{"formula": "Ru", "sg": "P6_3/mmc, hexagonal", "case": "phosphorus in an interstitial position (P_i), in 1 bar PH3 + 1 bar H2, provided no compound precipitates", "xc": "PBEsol on rescaled r2SCAN geometries", "remark": "not checked against measurements; the small cell strains the interstitial, raising its energy", "base-10 logarithm of the solid solubility of phosphorus at 100 °C in atoms per matrix atom": -45.3, "base-10 logarithm of the solid solubility of phosphorus at 400 °C in atoms per matrix atom": -25.0, "base-10 logarithm of the solid solubility of phosphorus at 800 °C in atoms per matrix atom": -15.5}
{"formula": "NiAl", "sg": "Pm-3m, cubic", "case": "phosphorus in an interstitial position (P_i), in 1 bar PH3 + 1 bar H2, provided no compound precipitates", "xc": "RPBE on rescaled r2SCAN geometries", "remark": "not checked against measurements", "base-10 logarithm of the solid solubility of phosphorus at 100 °C in atoms per matrix atom": -49.7, "base-10 logarithm of the solid solubility of phosphorus at 400 °C in atoms per matrix atom": -26.8, "base-10 logarithm of the solid solubility of phosphorus at 800 °C in atoms per matrix atom": -16.1}